Simulation summary

r2SCAN predicts that an O vacancy near the a-Al₂O₃/ZnO(11-20) interface (3.8 Å into the ZnO from interface 1, site bonded to 4 Zn) (remark: one site in one model; a metastable level in HSE06; the same calculation in HSE06 missed its lab check) has a trap energy ET − EV for the +2/+1 transition, with respect to the ZnO valence band of 1.08 eV and a trap energy ET − EV for the +1/0 transition, with respect to the ZnO valence band of 0.39 eV.